Computed values

r2SCAN+rVV10 predicts that the etch step (*O)3Si(OH) + H2O(g) + H2O(g) → (*O)2Si(OH)2 + *OH + H2O(g) (H2O breaking the Si-O back bond, with a second H2O as the proton's relay) on amorphous SiO2 slab with an areal density of 4.1 OH per nm² (initial Si site coordination: 4 O at 1.59/1.61/1.64/1.65 Å, A_cell = 1.45 nm²) (remark: one patch of a glass that a learned potential made; one site of one small amorphous model; the surface is metastable, as it has a lower form) has a zero-point correction to the activation barrier (from the adsorbed state) of -0.06 eV, a zero-point correction to the transition-state energy (relative to the separated reactants) of 0.13 eV, a zero-point correction to the co-adsorption energy of both molecules before reaction of 0.19 eV and a zero-point correction to the reaction energy (from the separated reactants to the separated products) of 0.05 eV.
optB88-vdW//rev-vdW-DF2 gives the reaction Si2H6* → SiH3SiH2* + H* on Si-terminated CoSi2(111) precovered with 6.3 CH2CHCH2 per nm² (periodic surface cell of 1.12 square nanometres) (remark: not checked against measurements; the surface itself rearranges; the layer rearranges into a higher form than its reference, and a lower one may exist; the search may have missed a lower arrangement of the layer) a reaction energy (each species adsorbed separately) of 0.87 eV.
transition-state theory on optB88-vdW//r2SCAN+rVV10 predicts that the reaction Hf(NMe2)4 → Hf(NMe2)3* + NMe2* (Hf(NMe2)4 = tetrakis(dimethylamido)hafnium) at a full inhibitor layer of butanethiol (bound by BuSH → C4H9S* + ½ H2; 5.4 per nm²) on clean platinum (111) surface (1.67 nm² supercell, gas pressure 10 Pa) (remark: not checked against measurements; a surface atom is drawn up, over an unknown barrier; from a constrained structure, not a true saddle; with estimated vibrations) has a log10 of the rate constant of the reaction from the adsorbed state in s⁻¹ (250 °C) of -25.0.
r2SCAN+rVV10 gives one adsorbed Al atom at a B-type step (triangular microfacet) of Al(111) with an alternating Al–In step edge (remark: this method missed its lab check on barriers; the adatom is metastable, as it's lower once it enters or rearranges the surface; the added element's arrangement is assumed) a hopping barrier on the upper terrace of 0.083 eV, a hopping barrier along the step's foot of 0.330 eV, a barrier for descending the step by a hop, from its upper edge of 0.545 eV, a Ehrlich-Schwoebel barrier by a hop (descent saddle less terrace saddle) of 0.461 eV, a barrier for descending the step by exchange, from its upper edge of 0.161 eV and a Ehrlich-Schwoebel barrier by exchange (descent saddle less terrace saddle) of 0.078 eV.
optB88-vdW//rev-vdW-DF2 predicts that CH3O(ads) → HCHO(ads) + H(ads) on HfSi(210) (Si termination, b < c < a setting) (remark: the same calculation in rev-vdW-DF2 missed its lab check) has an activation barrier from the adsorbed reactant of 1.49 eV.
transition-state theory on rev-vdW-DF2//r2SCAN+rVV10 predicts that the reaction MoO2Cl2 → MoO2Cl* + Cl* at a full inhibitor layer of (diethylamino)trimethylsilane (bound by SiMe3(NEt2) → C4H10N* + SiC3H9*; 1.3 per nm²), less one molecule per cell, on clean molybdenum (110) surface (1.54 nm² supercell, gas pressure 10 Pa) (remark: not checked against measurements; an upper limit; with estimated vibrations) has a log10 of the reaction probability per collision (400 °C) of 0.0.
LAK on r2SCAN geometries gives a Ga atom (neighbours O at 1.86, 1.88 and 1.89 Å; H at 1.56 Å; nearest metal Ga at 3.05 Å; 1.56 Å from the defect) at an O vacancy holding two H (charge +1; as one H on metal and a hydroxyl; the missing O was bonded to 1 In and 2 Ga; nearest metals Ga at 2.0 Å, Ga at 2.2 Å, In at 2.3 Å, Zn at 2.9 Å and Zn at 3.0 Å) in amorphous InGaZnO4 (a-InGaZnO4) (remark: not checked against measurements; a learned potential made the glass; it may ionize in a larger cell; the isotropic part lacks core polarization; this form is never the stable one in HSE06) an isotropic ⁶⁹Ga hyperfine coupling of 170 MHz, a principal ⁶⁹Ga hyperfine value (smallest in size) of 163 MHz, a principal ⁶⁹Ga hyperfine value (middle in size) of 163 MHz and a principal ⁶⁹Ga hyperfine value (largest in size) of 185 MHz.
HSE06-D3(BJ)//r2SCAN+rVV10 gives the reaction O-H* + MoCp2H2 → O-MoH2(C5H5)* + CpH (MoCp2H2 = bis(cyclopentadienyl)dihydridomolybdenum) on amorphous TiO2 with 4.1 OH per nm² (1.46 nm² cell) (remark: r2SCAN+rVV10 missed its lab check on barriers; a lower path may exist; one patch of a glass that a learned potential made) an activation barrier (from the adsorbed state) of 1.56 eV and a transition-state energy (relative to the separated reactants) of -0.03 eV.
B2GP-PLYP-D3(BJ)//ωB97X-D3(BJ) gives gaseous CoCl2(NMe3) (name: dichloro(trimethylamine)cobalt) (remark: not checked against measurements) a vertical ionization energy of 9.25 eV, a vertical electron affinity of 1.48 eV, an adiabatic electron affinity of 1.65 eV and an anion vertical detachment energy of 1.96 eV.
r2SCAN+rVV10 predicts that Ti(OiPr)4 adsorbed on bare AlN(10-10) (undissociated, 0.59 molecules/nm²) (remark: not checked against measurements) has an adsorption energy (negative if bound) of -5.54 eV.
r2SCAN-D4//ωB97X-D3(BJ) gives OsBr(g) + e⁻ → Os(g) + Br⁻(g) (remark: not checked against measurements; includes a large, rough spin-orbit shift) a thermochemical threshold energy at 0 K of 0.08 eV.
r2SCAN ΔSCF on r2SCAN+rVV10 geometries predicts that a Zr atom (bonded to 4 N, and to 3 Rh of the surface) of intact adsorbed Zr(NMe2)4 on adsorbate-free Rh(111) (adsorbed at an areal density of 1.01/nm²) (remark: not checked against measurements; less sure for a transition metal in a compound) has a core-level Zr 3d5/2 binding-energy shift (relative to Zr bonded to 4 N in gaseous Zr(NMe2)4, after adding the adsorbate-free surface's work function) of -0.06 eV, an initial-state part of the Zr 3d5/2 shift (relative to Zr bonded to 4 N in gaseous Zr(NMe2)4, after adding the adsorbate-free surface's work function) of 2.20 eV and a final-state (screening) part of the Zr 3d5/2 shift (relative to Zr bonded to 4 N in gaseous Zr(NMe2)4, after adding the adsorbate-free surface's work function) of -2.26 eV.